DFT results

Compound; Space group; Method; Birefringence; Refractive index n; experimental value
SiO2; I-43m; r²SCAN, of the electrons alone, at long wavelengths; 0.000; 1.372; "SiO2 (amorphous): refractive index 1.458 (fibre core); SiO2 (phase not stated): size of the birefringence 0.009"
SnWO4; P213; r²SCANh, of the electrons alone, at long wavelengths; 0.000; 1.967; -
CaAl2O4; R3; r²SCAN, of the electrons alone, at long wavelengths; 0.036; 1.466; CaAl2O4 (P21/c): size of the birefringence 0.02 (single crystal, at 589 nm), refractive index 1.643 (at 589 nm, single value)
Ca2SnC6O6N6; R-3; r²SCANh, of the electrons alone, at long wavelengths; 0.315; 1.902; -